According to r²SCAN, neutral V<sub>Fe</sub> in Y<sub>3</sub>Fe<sub>2</sub>B<sub>2</sub>N<sub>3</sub> (#139) (50 atoms per supercell, pure elements as reference) has a formation energy E<sub>f</sub> of 2.33 eV.
At the GGA-PBEsol level, a neutral Au vacancy (10-fold site) in Mn2Au3 (Fmmm) (30-atom cell, Mn-rich) shows a formation energy E<sub>f</sub> of 1.76 eV.
According to PET-OMAD-S (machine-learned potential), neutral V<sub>Ca</sub> in CaMgSn<sub>6</sub> (#123) (32 atoms per supercell, pure elements as reference) has a formation energy E<sub>f</sub> of 1.99 eV.
According to HSE, neutral V<sub>Rb</sub> in CsRbCd<sub>2</sub>P<sub>2</sub> (#164) (24 atoms per supercell, pure elements as reference) (remark: doubtful: it includes the strain energy of another functional's geometry) has a formation energy E<sub>f</sub> of 2.18 eV.
According to r²SCAN, neutral H<sub>i</sub> in 1T-CrTe<sub>2</sub> (#164) (27-atom supercell, Cr-rich conditions) (remark: doubtful: it includes the strain energy of another functional's geometry) has a formation energy E<sub>f</sub> of 0.76 eV.
According to revTPSS, neutral V<sub>Hf</sub> (site 1 of 2) in Hf<sub>4</sub>AlC<sub>2</sub>Te (#187) (32 atoms per supercell, pure elements as reference) (remark: doubtful: it includes the strain energy of another functional's geometry) has a formation energy E<sub>f</sub> of 4.12 eV.
According to GGA-PBEsol, a neutral Mg-on-Ag antisite (site 4 of 5) in Mg3Ag12Al (P4/mmm) (32-atom cell, from the pure elements) has a formation energy E<sub>f</sub> of -0.04 eV.
At the SCAN level, a neutral N interstitial in Hf3ZrC2Te2 (P3m1) (32-atom cell, from the pure elements) (remark: doubtful: it includes the strain energy of another functional's geometry) shows a formation energy E<sub>f</sub> of 0.92 eV.
According to GGA-PBEsol, a neutral O vacancy (site 1 of 4) in UPb2TeO8 (P21/c) (24-atom cell, from the pure elements) has a formation energy E<sub>f</sub> of 3.01 eV.
At the r²SCAN+SOC level, neutral V<sub>Al</sub> in Pt<sub>2</sub>Pd<sub>5</sub>Al (#55) (32 atoms per supercell, pure elements as reference) (remark: doubtful: it includes the strain energy of another functional's geometry) shows a formation energy E<sub>f</sub> of 3.78 eV.
According to r²SCAN, neutral V<sub>C</sub> (next to 5 Ta and 1 Zr) in ZrTa<sub>3</sub>C<sub>4</sub> (#139) (40 atoms per supercell, pure elements as reference) has a formation energy E<sub>f</sub> of 0.73 eV.
At the HSE level, a neutral Hf vacancy in Hf6NO (R-3) (32-atom cell, from the pure elements) (remark: doubtful: it includes the strain energy of another functional's geometry) shows a formation energy E<sub>f</sub> of 3.70 eV.
According to optB88-vdW, neutral V<sub>Ga</sub> (next to 1 As, 2 P and 1 Sb) in Ga<sub>8</sub>P<sub>6</sub>AsSb (#38) (32 atoms per supercell, pure elements as reference) (remark: doubtful: it includes the strain energy of another functional's geometry) has a formation energy E<sub>f</sub> of 1.96 eV.
According to r²SCAN, neutral V<sub>P</sub> (site 6 of 6) in Ga<sub>2</sub>B<sub>5</sub>P<sub>6</sub>Sb (#160) (42 atoms per supercell, pure elements as reference) has a formation energy E<sub>f</sub> of 1.68 eV.
According to HSE, neutral Sn<sub>Cu</sub> (site 1 of 3) in AuCuSn<sub>2</sub> (#1) (24 atoms per supercell, pure elements as reference) (remark: doubtful: it includes the strain energy of another functional's geometry) has a formation energy E<sub>f</sub> of 0.91 eV.
At the GGA-PBEsol level, neutral Sn<sub>Ge</sub> (site 5 of 10) in SnGe<sub>5</sub> (#156) (48-atom supercell, Sn-rich conditions) shows a formation energy E<sub>f</sub> of 0.19 eV.
According to r²SCAN, neutral Sc<sub>Rh</sub> (14-fold site) in Sc<sub>2</sub>VRh<sub>5</sub>B<sub>2</sub> (#127) (40 atoms per supercell, pure elements as reference) has a formation energy E<sub>f</sub> of 1.66 eV.
At the r²SCAN level, neutral Nb<sub>Hf</sub> (site 1 of 2) in Hf<sub>3</sub>Ta<sub>2</sub>NbC<sub>6</sub> (#2) (24 atoms per supercell, pure elements as reference) shows a formation energy E<sub>f</sub> of 1.04 eV.
According to r²SCAN, neutral V<sub>B</sub> in WB<sub>2</sub> (#166) (36-atom supercell, B-rich conditions) has a formation energy E<sub>f</sub> of 3.73 eV.
At the HSE level, neutral V<sub>In</sub> in In<sub>4</sub>NPAs<sub>2</sub> (#111) (32 atoms per supercell, pure elements as reference) (remark: doubtful: it includes the strain energy of another functional's geometry) shows a formation energy E<sub>f</sub> of 3.78 eV.
According to r²SCAN+rVV10+SOC, a neutral Ag vacancy (next to 9 Ag and 3 Al) in Ag2Cu5Al5 (P3m1) (48-atom cell, from the pure elements) (remark: doubtful: it includes the strain energy of another functional's geometry) has a formation energy E<sub>f</sub> of 0.43 eV.
According to GGA-PBEsol, neutral Sn<sub>i</sub> in SnGe<sub>4</sub>O<sub>9</sub> (#5) (28 atoms per supercell, pure elements as reference) has a formation energy E<sub>f</sub> of 1.21 eV.
At the GGA-PBEsol level, neutral V<sub>Sc</sub> (next to 3 Ga, 3 Sb and 8 Sc) in Sc<sub>10</sub>Ga<sub>3</sub>Sb<sub>3</sub> (#189) (32 atoms per supercell, pure elements as reference) shows a formation energy E<sub>f</sub> of 2.17 eV.
At the r²SCAN level, a neutral H interstitial in Ti5CrC2N4 (P1) (24-atom cell, from the pure elements) shows a formation energy E<sub>f</sub> of 1.73 eV.